DFT results

ordered In₀.₆Ga₀.₄P(100) surface (I4̄m2), 8.0 Å thick film; GGA-PBEsol; ionization potential: 5.2 eV
Cu₂GeSe₂Te(100) surface (Imm2), 4.0 Å thick film; r²SCAN; ionization potential: 4.8 eV
Si₂Te (Cmcm), 2D slab, 2 layers thick; HLE17; ionization potential: 5.3 eV
BiF₃ (bismuth(III) fluoride) (Cmcm), (100) slab, 9.5 Å thick film; HSE; ionization potential: 8.0 eV